Simulation summary

CoAl2F9 (C2/m) | r2SCAN+U | calculated minimum direct energy gap 2.29 eV
Cu1 Eu1 P1 (P63/mmc, #194) | DFT-r2SCAN | EF-referenced center of mass of the occupied P 3p partial DOS -3.39 eV
Al2 Cu5 Si1 (I4/mmm, #139) | DFT-r2SCAN | average net Bader charge per Cu atom -0.47 e | average net Bader charge per Al atom 1.21 e | average net Bader charge per Si atom -0.05 e
ZrVRh6 (P4/mmm) | DFT-r2SCAN | heat of formation -0.58 eV per atom
Al1 Au2 Cu4 (Cmmm, #65) | DFT-r2SCAN | ε1 at 633 nm -15 | Im(ε) at 633 nm 12
Ce3 Cs4 Nd1 S8 (R-3m, #166) | r2SCAN+rVV10 | energy offset ΔE to the next same-spin valence band 0.00 eV | absolute energy difference between the majority- and minority-spin VBMs 2.02 eV
Cd1 F4 Pb1 (P4/mmm, #123) | DFT-r2SCAN | shortest Cd–F bond length 2.38 Å | shortest Pb–F bond length 2.52 Å
Nd2 Te3 (Pnma, #62) | DFT-HSE06 (remark: 4f levels left out) | calculated minimum direct energy gap 0.37 eV; vs observed: Nd2 Te3 (Th3P4 type, I-43d): band gap = 0.6 eV
Ge1 Mo1 Nb1 (Pnma, #62) | DFT-r2SCAN | EFG tensor eigenvalue Vzz for Nb 3.25 ×10²¹ V/m² | EFG asymmetry parameter η at the Nb site 0.10 | modulus of the niobium nuclear quadrupole coupling e²Qq/h 25.1 MHz | frequency of the uppermost Nb NQR line 4.19 MHz | EFG tensor eigenvalue Vzz for Mo -5.37 ×10²¹ V/m² | EFG asymmetry parameter η at the Mo site 0.20
Rb6AgCl5 (C2/m) | r2SCAN+rVV10 | EFG tensor eigenvalue Vzz for Ag -0.135 ×10²¹ V/m² | EFG asymmetry parameter η at the Ag site 0.19
Al2 Ti1 V1 (P4/mmm, #123) | DFT-r2SCAN | net magnetic moment μ 0.00 μ_B/atom
Ag1 O6 Te1 Ti1 (C2/c, #15) | r2SCAN shifted to the HSE06 gap | index of refraction along b at a wavelength of 589 nm 2.64 | real part of the refractive index at 589 nm with the electric field 44° off the a axis 2.76 | n(589 nm) at 46° from c 4.00